formula	symmetry	system	functional	computed band gap [eV]
NiNb2S4Se2	C2/m	sheet, 2 layers	SG4	0.00